{"formula": "Ti-Mn-Cu compound Ti5Mn4Cu", "sg": "P4/mmm", "xc": "r2SCAN meta-GGA", "elongation of the equilibrium crystal habit": 1, "particle flatness (Wulff model)": 1.06}
{"formula": "CeRhAsN", "sg": "P4/nmm", "xc": "r2SCAN meta-GGA", "elongation of the equilibrium crystal habit": 1, "particle flatness (Wulff model)": 1.55, "Wulff-shape surface energy Σγ_hkl A_hkl/ΣA_hkl [J/m²]": 1.04, "formation energy of a 5-nanometer particle [eV per atom]": -1.121, "ECS sphericity": 0.89, "contribution of {001} to the surface area of the equilibrium crystal shape (ECS) [%]": 9}
{"formula": "CeScSb (cerium scandium antimonide)", "sg": "I4/mmm", "xc": "r2SCAN+rVV10", "elongation of the equilibrium crystal habit": 1, "particle flatness (Wulff model)": 1.104, "relative area of the most exposed facet family in the Wulff construction [%]": 41, "Wulff-shape surface energy Σγ_hkl A_hkl/ΣA_hkl [J/m²]": 1.09, "formation energy of a 5-nanometer particle [eV per atom]": -0.726, "ECS sphericity": 0.95}
{"formula": "Ca5Ir19P12 (calcium iridium phosphide)", "sg": "P-62m", "xc": "r2SCAN meta-GGA", "elongation of the equilibrium crystal habit": 1, "particle flatness (Wulff model)": 1.11, "relative area of the most exposed facet family in the Wulff construction [%]": 38, "Wulff-shape surface energy Σγ_hkl A_hkl/ΣA_hkl [J/m²]": 1.468, "formation energy of a 5-nanometer particle [eV per atom]": -0.629, "ECS sphericity": 0.96}
{"formula": "ScNiSi (scandium nickel silicide)", "sg": "Pnma", "xc": "r2SCAN meta-GGA", "elongation of the equilibrium crystal habit": 1.17, "particle flatness (Wulff model)": 1.08, "relative area of the most exposed facet family in the Wulff construction [%]": 38, "Wulff-shape surface energy Σγ_hkl A_hkl/ΣA_hkl [J/m²]": 1.731, "formation energy of a 5-nanometer particle [eV per atom]": -0.703, "ECS sphericity": 0.93}
{"formula": "BaYCuS3", "sg": "Cmcm", "xc": "r2SCAN+rVV10", "elongation of the equilibrium crystal habit": 1.1, "particle flatness (Wulff model)": 1.045, "relative area of the most exposed facet family in the Wulff construction [%]": 49, "Wulff-shape surface energy Σγ_hkl A_hkl/ΣA_hkl [J/m²]": 0.71, "formation energy of a 5-nanometer particle [eV per atom]": -1.876, "ECS sphericity": 0.89}
{"formula": "Ti-Al compound Ti3Al7", "sg": "C2/m", "xc": "r2SCAN meta-GGA", "elongation of the equilibrium crystal habit": 1.06, "particle flatness (Wulff model)": 1.01, "relative area of the most exposed facet family in the Wulff construction [%]": 41.1, "Wulff-shape surface energy Σγ_hkl A_hkl/ΣA_hkl [J/m²]": 1.58, "formation energy of a 5-nanometer particle [eV per atom]": -0.240, "ECS sphericity": 0.90}
{"formula": "Zr3NiO (zirconium nickel oxide)", "sg": "Cmcm", "xc": "r2SCAN meta-GGA", "elongation of the equilibrium crystal habit": 1.03, "particle flatness (Wulff model)": 1.18, "relative area of the most exposed facet family in the Wulff construction [%]": 25, "Wulff-shape surface energy Σγ_hkl A_hkl/ΣA_hkl [J/m²]": 1.803, "formation energy of a 5-nanometer particle [eV per atom]": -1.168, "ECS sphericity": 0.94}